Calculated properties

crystal & case & functional & remark & mole fraction at the temperature giving a vapor pressure of 1 Torr \\
\hline
gaseous In2(C2H6NO)2(Me)4 in the saturated vapor over solid In2(C2H6NO)2(Me)4 (C2H6NO has SMILES CN(C)[O-]) & molecular crystal, sp. gr. P21/c, Z(primitive) = 2, assumed isotypic with the Ga analogue & rev-vdW-DF2 & this method missed its lab check on differences between like compounds; melting and decomposition are ignored; this method overstates metal-organics' vapor pressures, on average over tenfold; the real compound may be bridged, and far less volatile; this functional's sublimation energies depend on the pseudopotentials & 1 \\
gaseous Cu2(C11H23N2O)2 in the saturated vapor over solid Cu2(C11H23N2O)2 (C11H23N2O has SMILES CC(C)N=C([N-]C(C)C)OC(C)(C)C) & crystalline molecular solid, Pbca phase, Z = 4 per primitive cell & r²SCAN-D4//rev-vdW-DF2 & the same calculation in rev-vdW-DF2 missed its lab check on differences between like compounds; melting and decomposition are ignored; this method overstates metal-organics' vapor pressures, on average over tenfold & 1 \\
gaseous Ti2(OiPr)4Cl4 in the saturated vapor over solid Ti2(OiPr)4Cl4 & P21/c molecular crystal with 2 formula units in the primitive unit cell & PBE0-D4//rev-vdW-DF2 & the same calculation in rev-vdW-DF2 missed its lab check on differences between like compounds; melting and decomposition are ignored; this method overstates metal-organics' vapor pressures, on average over tenfold; a very soft mode may overstate the entropy and pressure & 2.6e-07 \\
gaseous Ga2(NHtBu)2Cl4 in the saturated vapor over solid Ga2(NHtBu)2Cl4 & P21/c molecular crystal with 2 formula units in the primitive unit cell & rev-vdW-DF2 & this method missed its lab check on differences between like compounds; melting and decomposition are ignored; this method overstates metal-organics' vapor pressures, on average over tenfold; a very soft mode may overstate the entropy and pressure; this functional's sublimation energies depend on the pseudopotentials & 1 \\